Simulation summary

r2SCAN+rVV10 predicts that an isolated HfO2(111) slab of 4 cation planes built from the cubic P-43m phase (bare, held to its symmetry) (remark: not checked against measurements; keeps its phase only while its symmetry is held) has a surface formation energy (mean of both faces) of 1.48 J/m², a relative energy with the bulk monoclinic (P21/c) phase set to zero of 665.3 meV per cation, an excess energy over the most stable geometry identified for the same slab of 7 meV per cation and an absolute difference in E_vac between the top and bottom surfaces of 0.05 eV. transition-state theory on rev-vdW-DF2//r2SCAN+rVV10 predicts that the reaction benzotriazole → C6H5N3* (with its ring open) on clean TiN(100) surface (1.16 nm² cell, gas at 10 Pa) (remark: this method missed its lab check on sticking probabilities) has a kB T² d ln k/dT for the reaction from the adsorbed state at 250 °C of 0.23 eV, a log10[k(250 °C)/s⁻¹] for the adsorbed precursor state reacting of 10.9, a log10 of the reverse rate constant in s⁻¹ at 250 °C of 7.0 and a log10 of the forward turnover frequency in s⁻¹ at 250 °C, neglecting the reverse reaction of 4.3. PBE0-D3(BJ) predicts that the gas-phase reaction Co(acac)(CO)2 → Co(acac)(CO) + CO (acac: acetylacetonato) (remark: a ground state's spin is unsure) has a d(Co-C) to the leaving ligand in the reactant of 1.844 Å, a sum of Wiberg-Mayer bond orders to the leaving ligand of 0.73, a relaxed force constant (1/compliance constant) of the scissile bond of 180 N/m, a QTAIM charge of the leaving ligand in the reactant of -0.16 e and a ΔE_elec for dissociation into unrelaxed fragments of 127 kJ/mol. ωB97M-V//ωB97X-D3(BJ) predicts that the gas-phase dissociation Si(NMe2)3(OiPr) → Si(NMe2)3 + OiPr (remark: not checked against measurements) has a 0 K bond dissociation energy of 5.35 eV.